Computed values

A loss peak (mostly the umbrella of CH3 bonded to Si) in the infrared difference spectrum (after less before, reacting groups only, field normal to the surface, 20 cm-1 line width) of the step O-SiMe3* + BCl3 → O-BCl2* + SiMe3Cl (earlier: SiMe3(NMe2) binds at O-H and loses NMe2 as HNMe2) on hydroxylated (101) face of α-cristobalite SiO$_{2}$ with 4.9 OH nm⁻² present as single silanols (1.6 nm² surface cell) was studied in r²SCAN+rVV10 (remark: such values missed their lab check in r2SCAN+rVV10; the product may have lower forms), where its harmonic wavenumber equals 1275 cm-1.

Within HSE06 on r²SCAN geometries, a Ga atom (bonded to 5 O; 3.25 Å from the defect) at interstitial H (charge -1; as H on metal; nearest metals In at 1.9 Å, In at 2.0 Å, Ga at 3.0 Å, Ga at 3.2 Å and In at 3.4 Å) in amorphous In-Ga-Zn oxide (In:Ga:Zn = 2:3:1) (remark: such values missed their lab check; a learned potential made the glass; the structure isn't a minimum in HSE06; usually not the lowest form at this charge) is found to have a quadrupole coupling C_Q of ⁷¹Ga of -13.8 MHz.

Within ωB97M-V/SMD//B3LYP-D4 with no outer waters, [Ag(C$_{2}$HO$_{4}$)(H$_{2}$O)$_{2}$] dissolved in water (distorted T-shaped, singlet, ligand bound by 1 carboxyl O, protonated at carboxyl O; ligand, in any protonation state: oxalate) is found to have a Wiberg bond order from Ag to the ligand's carboxyl O of 0.18, a lowest Wiberg bond order from Ag to water of 0.07 and a highest Wiberg bond order from Ag to water of 0.16.

Within DD-PBE0 on HSE06 geometries, the complex formed by a substitutional Mg impurity at the Al site and a substitutional Mg impurity at the Al site in θ-Al$_{2}$O$_{3}$ (charge 0, spin 1, on the Al site with 6 O at a mean 1.93 Å and the Al site with 6 O at a mean 1.93 Å, about Ci symmetry, nucleus: Mg with 6 O at 1.96 to 2.13 Å, part of the defect, 2.13 Å from the atom with the most spin, mean of 2 alike) is found to have a net spin on the atom (in its Voronoi cell) of -0.004 electrons.

The complex formed by a F interstitial and a substitutional Zn impurity at the In site in cubic In$_{2}$O$_{3}$ (most stable geometry for each charge state) was studied in DD-r²SCAN (remark: the pair may not be bound; not checked against measurements), where its lowest principal value of the elastic dipole (positive if it expands the crystal) (charge -2, Fermi level at the valence band top) equals 1.6 eV, its middle principal value of the elastic dipole (positive if it expands the crystal) (charge -2, Fermi level at the valence band top) equals 5.1 eV and its highest principal value of the elastic dipole (positive if it expands the crystal) (charge -2, Fermi level at the valence band top) equals 6.6 eV.

A Ga atom (neighbours O at 1.86, 1.89, 1.93, 2.00 and 2.01 Å; nearest metal Ga at 2.76 Å; 3.6 Å from the defect) at an O vacancy (charge +2; the missing O was bonded to 3 Ga; nearest metals Ga at 1.6 Å, Ga at 2.0 Å, Ga at 2.1 Å, Ga at 3.6 Å and Ga at 3.6 Å) in amorphous Ga$_{2}$O$_{3}$ (a-Ga$_{2}$O$_{3}$) was studied in HSE06 ΔSCF on r²SCAN geometries (remark: not checked against measurements; a learned potential made the glass; includes a lasting rearrangement of the glass; without the cell's charged background, about 0.2 eV higher per unit of positive charge), where its core-level Ga 2p binding-energy shift (relative to its element's mean in the defect-free film) equals 0.17 eV.

Within G0W0@ωB97X-D3(BJ)//ωB97X-D3(BJ), gaseous Ge(SH)3 (name: tris(sulfanyl)germanium) (remark: not checked against measurements) is found to have a binding energy of occupied level 13 (counted from the highest, with levels of like energy grouped) of 22.5 eV and a binding energy of occupied level 14 (counted from the highest, with levels of like energy grouped) of 23.4 eV.

gaseous Ru(allyl)(cod) (name: (allyl)(1,5-cyclooctadiene)ruthenium) was studied in binary-encounter-Bethe (BEB) theory on Hartree-Fock orbitals with an ωB97M-V threshold (remark: not checked against measurements), where its total electron-impact ionization cross section at 8 eV equals 0.133 Å².

Within CCSD(T)//ωB97X-D3(BJ), the metathesis reaction IrCl₃ + Al(C₂H₅)₃ → Ir(C₂H₅)Cl₂ + Al(C₂H₅)₂Cl in the gas phase (remark: not checked against measurements; a large T1 diagnostic; a species has a lower, rearranged form; strong spin-orbit coupling is left out) is found to have a reaction enthalpy at 298 K of -196.7 kJ/mol.

A B interstitial in beta-Si$_{3}$N$_{4}$ was studied in r²SCAN with HSE06 band edges (remark: a lower state may be missing), where its lowest stable charge equals -4 e.

Within dielectric-dependent r²SCAN hybrid on r²SCAN geometries, Zn_i at the 30° As-core Shockley partial in AlAs [No. 216] (Burgers vector 1/6⟨112⟩, line along ⟨110⟩, glide plane (111), core structure: glide set, with its core atoms paired along the line, one defect per 16.1 Å of line) (remark: the same calculation in r2SCAN missed its lab check in Si) is found to have a binding energy to the dislocation (positive if they attract, Fermi level at mid-gap, charge 0 at the core and +2 in the bulk) of 2.43 eV.

Within r2SCAN, an O atom (bonded to 1 Ga and 2 Zn; to 1 Ga and 3 Zn without the defect; 2.98 Å from the defect) at interstitial H (charge +1; as a hydroxyl; nearest metals Zn at 2.4 Å, Zn at 2.6 Å, Zn at 2.8 Å, Ga at 2.9 Å and In at 3.0 Å) in amorphous oxide with a metal composition of In:Ga:Zn = 1:1:2 (remark: not checked against measurements; a learned potential made the glass; includes a lasting rearrangement of the glass; without the cell's charged background, about 0.2 eV higher per unit of positive charge; with the core hole its sign may differ) is found to have an initial-state O 1s binding-energy shift (relative to its element's mean in the defect-free film) of -0.18 eV and an initial-state O 1s binding-energy shift (relative to the same atom without the defect) of -0.72 eV.

Within PBEsol ΔSCF on r²SCAN geometries, N on As's site next to S on As's site in zinc-blende GaAs [F-43m] (charge +1, atom: Ga with 1 N at 2.03 Å, 2 As at 2.48 Å and 1 S at 2.62 Å, 2.0 Å from the defect) (remark: such values missed their lab check, which had only other elements; one k-point can split like atoms by about 0.3 eV) is found to have a core-level Ga 2p binding-energy shift (relative to the perfect crystal) of 0.82 eV.

carbon at a coherent Σ3 (111)[1$\bar{1}$0] twin boundary in face-centered cubic rhodium (interstitial, 1.33 solute atoms/nm²) was studied in r2SCAN (remark: the solute's site lies off the boundary plane), where its shortest C-Rh distance equals 2.00 Å, its Bader charge of the C solute equals -0.59 e and its expansion normal to the boundary, relative to the clean one equals 0.06 Å.

a single Zr adatom at a densely packed step edge of Ir(100) was studied in transition-state theory on r²SCAN+rVV10 (remark: this method missed its lab check on barriers), where its rate per path of hopping on the terrace (25 °C) equals 2.2e-05 s⁻¹, its rate per path of hopping on the terrace (100 °C) equals 0.058 s⁻¹, its rate per path of hopping on the terrace (250 °C) equals 470 s⁻¹ and its rate per path of hopping on the terrace (400 °C) equals 70000 s⁻¹.

The metal atom (of those within 4 Å) whose 1s level changes most at an O vacancy (charge +2) in amorphous In-Ga-O with In:Ga = 1:5 was studied in HSE06 ΔSCF on r²SCAN geometries (remark: not checked against measurements; a learned potential made the glass; without the cell's charged background, about 0.2 eV higher per unit of positive charge; some sites include a lasting rearrangement of the glass), where its core-level Ga 2p binding-energy shift (relative to its element's mean in the defect-free film, mean over 32 sites where that is Ga) equals 0.43 eV, its core-level Ga 2p binding-energy shift (relative to its element's mean in the defect-free film, lowest of 32 sites where that is Ga) equals -0.81 eV, its core-level Ga 2p binding-energy shift (relative to its element's mean in the defect-free film, highest of 32 sites where that is Ga) equals 1.15 eV, its core-level Ga 2p binding-energy shift (relative to its element's mean in the defect-free film, mean over the 28 sites where it's bonded to 4 O) equals 0.51 eV and its core-level Ga 2p binding-energy shift (relative to its element's mean in the defect-free film, mean over the 4 sites where it's bonded to 5 O) equals -0.11 eV.

Within harmonic transition-state theory on r²SCAN+rVV10//rev-vdW-DF2, the reaction Ru(CH3)Cp(CO)2* → Ru(cyclo[CCHCHCHCH])(CH3)(CO)2* + H* on Ru(0001) precovered with 7.5 CO per nm² (supercell area of 1.59 nm²) (remark: the same calculation in rev-vdW-DF2 missed its lab check on clean surfaces' barriers; may be too fast, as any rise to the separated fragments isn't counted) is found to have a log10 of the forward rate constant in s⁻¹ (200 °C) of 7.1, a log10 of the forward rate constant in s⁻¹ (300 °C) of 8.1, a log10 of the forward rate constant in s⁻¹ (400 °C) of 8.9 and a log10 of the reaction probability per collision from the gas (300 °C, if the layer doesn't block it) of 0.0.

A C atom (in C2H5O; bonded to 2 H, O and C) of reacted Si(OEt)4 (split into C6H15O3Si (on Hf and O) and C2H5O (on Hf)) on clean monoclinic HfO$_{2}$(001) surface (θ = 0.95 nm⁻²) was studied in PBEsol ΔSCF on r²SCAN+rVV10 geometries (remark: its lab check passed, but had no case like this; the surface is metastable, as it has a lower form; other products may be lower), where its core-level C 1s binding energy (from the vacuum level of the adsorbate-free surface, calibrated to one measured line) equals 291.75 eV.

OH on Se's site in free-standing monolayer WSe2 (2H) under 2% biaxial compression was studied in HSE06 (remark: such sites, shapes and spins missed their lab check), where its net spin moment (charge +1) equals 0.0 μB, its net spin moment (charge 0) equals 1 μB and its net spin moment (charge -1) equals 0.0 μB.

Within HSE06 ΔSCF on r²SCAN geometries, the complex formed by a H interstitial and a H interstitial in sphalerite (ZnS) (charge 0, atom: S with 4 Zn at 2.32 to 2.37 Å, 2.8 Å from the defect) (remark: such values missed their lab check, which had only other elements) is found to have a core-level S 2p binding-energy shift (relative to the perfect crystal) of -0.09 eV.

monoclinic HfO$_{2}$, space group P21/c, with Al on 9.38% and V on 9.38% of cation sites (cell and ions relaxed to zero stress, single Hf$_{26}$Al$_{3}$V$_{3}$O$_{64}$ SQS cell) was studied in r²SCAN+rVV10, where its monoclinic angle equals 98.1 degrees and its volume per cation site equals 33.58 Å³.

An O atom (bonded to 2 In, 1 Ga and 1 Zn; 3.51 Å from the defect) at an O vacancy holding one H (charge -1; as H on metal; the missing O was bonded to 1 In and 2 Ga; nearest metals Ga at 1.8 Å, In at 2.4 Å, Ga at 2.8 Å, In at 3.4 Å and Ga at 3.5 Å) in amorphous oxide with a metal composition of In:Ga:Zn = 3:2:1 was studied in r2SCAN (remark: not checked against measurements; a learned potential made the glass; it may ionize in a larger cell; metals trap two of the electrons, and in HSE06 such forms are almost never as stable as charge +1; without the cell's charged background, about 0.2 eV higher per unit of positive charge; with the core hole its sign may differ), where its initial-state O 1s binding-energy shift (relative to its element's mean in the defect-free film) equals -0.13 eV and its initial-state O 1s binding-energy shift (relative to the same atom without the defect) equals -0.09 eV.

A Cr interstitial in alpha-quartz GeO$_{2}$ [No. 152] was studied in r2SCAN (remark: this charge state isn't settled), where its distance from the Cr atom to its nearest neighbour, O (charge -1) equals 1.87 Å.

Within r²SCAN on HSE06 geometries, a substitutional Mn impurity at the Ga site in InGaZnO$_{4}$ [No. 10] (Ga and Zn ordered in rows, charge -1, spin 5/2, about Cs symmetry, nucleus: In with 6 O at 2.15 to 2.22 Å, 3.63 Å from the atom with the most spin, mean of 2 alike) is found to have a quadrupole coupling eQVzz/h of ¹¹⁵In of 155 MHz and a net spin on the atom (in its Voronoi cell) of 0.003 electrons.